crystal & symmetry & system & theory & mean atomic volume [A^3/atom] \\
\hline
TiTaNbN$_{3}$ & Imm2, no. 44 & uniaxial [010] strain of -0.5% & r²SCAN & 10.3 \\
Zn10SSe8Te & Cm & -1% biaxial strain in the (001) plane & PBE+D3(BJ) & 22.6 \\
NiPd & R$\bar{3}$m, no. 166 & - & MEAM (force field) & 13.2 \\
ScIn$_{3}$B$_{3}$ & R3m, no. 160 & ε$_{biax}$ = +4.5% in the (0001) plane & GGA-PBEsol & 21.3 \\